We ran r2SCAN on Hf₂ZrNi in P4/mmm and found that its Hf 5d electron count per atom (filled states) is 3.1, its occupied Hf 5d band center relative to the Fermi level is -1.96 eV, its Zr 4d electron count per atom (filled states) is 3.2, its occupied Zr 4d band center relative to the Fermi level is -1.34 eV, its Ni 3d electron count per atom (filled states) is 8.8 and its occupied Ni 3d band center relative to the Fermi level is -2.28 eV.